r²SCAN gives CaLaMgNbO6 (space group Cm, #8) a bulk modulus B of 151 GPa.
r²SCAN predicts that SrAg5Ge2 (space group Immm, #71) has a bulk modulus B of 71 GPa.
r²SCAN+rVV10 gives BaHfS3 (space group C2/m) a bulk modulus B of 47 GPa.
r²SCAN gives Ti3InN (space group C2/m, #12) a bulk modulus B of 142 GPa.
r²SCAN gives La2Cu3AgAs4 (space group P-4m2, #115) a bulk modulus B of 93 GPa.
r²SCAN gives CeIr2B2 (space group Fddd) a bulk modulus B of 194 GPa.
r²SCAN predicts that Ga2TaSbO8 (space group Cmmm, #65) has a bulk modulus B of 218 GPa.
r²SCAN+rVV10 predicts that C10H9BrCuNS (space group P-1, #2) has a bulk modulus B of 12 GPa.
r²SCAN gives PbFCl-type EuOCl (space group P4/nmm, #129) a bulk modulus B of 73 GPa.
r²SCAN predicts that V2Pd9Zn (space group P4/mmm, #123) has a bulk modulus B of 179 GPa.
r²SCAN+rVV10 predicts that AuSn4P2 (space group C2/m, #12) has a bulk modulus B of 61 GPa.
r²SCAN gives ScFeCoB2 (space group I-4m2, #119) a bulk modulus B of 211 GPa.